At the rev-vdW-DF2 level, Si-terminated hexagonal MoSi2(10-11) with adsorbed SiI2N(CH3)2 shows a longest Si-I bond length within the adsorbate of 2.71 Å.